VCo3Pd2 in C2/m, #12 | PBEsol (remark: doubtful) | mean distance from the Pd site to its 12 nearest neighbours 2.585 Å
B2 RhAl in Pm-3m, -1% biaxial strain in the (110) plane | HSEsol | density of states within about 0.2 eV of the Fermi level 0.167 states/eV per atom | mean Fermi velocity 8.360 10⁵ m/s
AuPdCo6In4 in P3m1, #156 | MACE-MPA-0 (machine-learned potential) | lowest optical phonon at the zone centre (negative if imaginary) 32.68 cm⁻¹
Fe2Si8As3P5 in P1, P1 order with 58% unlike pairs | PET-OMat-S (machine-learned potential) | volume 17 Å³/atom
Ba5Ga5Al in P-6m2, #187 | r2SCAN | density 5.066 g/cm³ | mean distance to the nearest neighbour 3.123 Å | lattice constant a 6.115 Å | lattice constant c 10.75 Å | mean distance from the Al site to its 5 nearest neighbours 3.549 Å
Hf2VIn in P4/mmm, #123, (001) biaxial strain, ε = +0.5% | r2SCAN | strain normal to the (001) plane -0.729 %
1T-MnTe2 in P-3m1 | r2SCAN+rVV10 | lowest optical phonon at the zone centre (negative if imaginary) 81.45 cm⁻¹
Cs6H4ClF in C2/m, #12 | HSE06 | mean electron effective mass 0.54 m_e